Computed values

RPBE//rev-vdW-DF2 predicts that MoCl4 on C2H5-precovered Mo(110) (3.6 C2H5/nm²) (lateral cell area: 1.12 nm²) (remark: the same calculation in rev-vdW-DF2 missed its lab check on clean surfaces; it may split as it lands; an adsorbed state may be short-lived) has a change in adsorption energy from the clean surface (positive if weaker) of 1.84 eV.